DFT results

We ran r²SCAN+rVV10//rev-vdW-DF2 on adsorbed atomic F on Si-terminated Mo3Si(110) (remark: the same calculation in rev-vdW-DF2 missed its lab check on binding energies) and found that its ΔG of adsorption at 200 °C and a pressure of 10 Pa, harmonic adsorbate model is -3.91 eV, its ΔG of adsorption at 300 °C and a pressure of 10 Pa, harmonic adsorbate model is -3.71 eV and its ΔG of adsorption at 400 °C and a pressure of 10 Pa, harmonic adsorbate model is -3.50 eV. When HCl adsorbed on Si-terminated tetragonal MoSi2(112) is calculated with r²SCAN+rVV10//rev-vdW-DF2 (remark: the same calculation in rev-vdW-DF2 missed its lab check on binding energies), the ΔG of adsorption at 200 °C and a pressure of 10 Pa, harmonic adsorbate model is 0.67 eV, the ΔG of adsorption at 300 °C and a pressure of 10 Pa, harmonic adsorbate model is 0.87 eV and the ΔG of adsorption at 400 °C and a pressure of 10 Pa, harmonic adsorbate model is 1.06 eV.